orthorhombic FeTe (Cmme, #67), +1.2% (001) biaxial strain; DFT (LDA); electronic density of states near the Fermi level (within about 0.4 eV): 0.839 states/eV per atom; largest local magnetic moment (spin contribution): 1.851 Bohr magnetons [measured: unstrained FeTe (P4/nmm): ordered moment = 2 μB (for Fe, approximate value, slight excess Fe, neutron diffraction)]
trigonal Al₂CoNi₂Ti (P3m1, #156); DFT-PBE; calculated band gap: 0.0 eV
NbTi2Si6 (C222), +1.5% uniaxial strain along [010]; PW91; electronic density of states near the Fermi level (within about 0.2 eV): 0.316 states/eV per atom
monoclinic S₂Zr (P2₁/c, #14), -0.8% (010) biaxial strain; PBE0@PBE; calculated Eg^dir: 2.530 eV
rhombohedral AgC₂FeO₆ (R-3, #148); revPBE (remark: not the ground state); net spin moment: 0.5 μB/atom
hexagonal MgSe (P6₃mc, #186); PBE0@PBE; calculated Eg^dir: 4.127 eV [measured: MgSe (zinc blende, F-43m): band gap = 4.05 eV (300 K)]
PbHfO3 (Pm-3m), on the lattice of PbTiO3; PET-MAD-S 1.6 (machine-learned potential); lowest ω_opt(Γ) (< 0 if imaginary): -162.4 cm-1
orthorhombic AlB₃N₄ (Amm2, #38), under 2 GPa pressure; rVV10 (remark: doubtful); mh* (harmonic average over directions): 1.326 m_0